{"compound": "gaseous Y(iPr-fmd)2", "system": "name: bis(N,N'-diisopropylformamidinato)yttrium", "method": "G0W0@ωB97X-D3(BJ)//ωB97X-D3(BJ)", "remark": "not checked against measurements", "binding energy of occupied level 25, counted from the highest, with levels of like energy grouped [eV]": 24.8, "binding energy of occupied level 26, counted from the highest, with levels of like energy grouped [eV]": 26.8, "binding energy of occupied level 27, counted from the highest, with levels of like energy grouped [eV]": 28.5, "binding energy of occupied level 28, counted from the highest, with levels of like energy grouped [eV]": 31.2, "binding energy of occupied level 29, counted from the highest, with levels of like energy grouped [eV]": 31.6}